Computed values

Formula & Space group & System & Functional & Result & measured \\
\hline
HfIrGe & No. 216 & - & PBE & density 12.58 g/cm³; energy above competing phases 123 meV/atom; cohesive energy 6.52 eV/atom; states at Fermi level 1.31 per eV per atom & - \\
Pb3Ta2Sb2O13 & No. 8 & - & r2SCAN & computed least direct gap 3.24 eV & - \\
CsCl-type CsAu & - & - & r2SCAN & net moment 0.00 μB/atom & - \\
Lu2Ni3Cu14 & No. 166 & - & r2SCAN & energy of formation -0.14 eV/atom & - \\
Ba2Mg3CdAs4 & No. 21 & - & HSE06 & computed least direct gap 1.36 eV & - \\
BiBeCl5 & No. 14 & - & r2SCAN+rVV10 & density 3.88 g/cm³; energy above competing phases 37 meV/atom; cohesive energy 3.25 eV/atom & - \\
CaFe2P2 & I4/mmm & no spin & r2SCAN & shear modulus 86 GPa; Young's modulus 201 GPa & - \\
KLaSiS4 & No. 4 & - & r2SCAN & energy of formation -1.70 eV/atom & - \\
LiMgF3 & No. 204 & - & r2SCAN & density 2.88 g/cm³; energy above competing phases 71 meV/atom; cohesive energy 4.68 eV/atom & - \\
Mn2SiO4 & No. 74 & - & r2SCAN+U & largest atomic moment 4.24 μB; magnetisation 0.00 T; lead of parallel spins over the best other order -62 meV per magnetic atom & Mn2SiO4 (tephroite, Pnma): ordered moment = 4.33 μB (single crystal, for Mn, 20 K, M2 site, antiferromagnetic component, in applied magnetic field, polarized neutron diffraction) \\
FeCl3 & C2/c & - & r2SCAN+rVV10 & energy of formation -1.11 eV/atom & FeCl3 (R-3): formation enthalpy = -399.49 kJ/mol (298.15 K) \\
EuSb2O4Br & No. 123 & - & PBEsol & energy to lift an f electron into the empty bands, in the Hubbard-I limit 7.7 eV & - \\
BaCuSn & No. 129 & - & PBE & volume 29.4 Å³/atom & - \\
alpha-RbN3 & - & - & r2SCAN+rVV10 & volume 18.0 Å³/atom & - \\
FeTeI & No. 24 & - & r2SCAN+rVV10 & volume 33.5 Å³/atom & - \\
BaMn3O4 & No. 31 & - & r2SCAN+U & energy above competing phases 51 meV/atom & - \\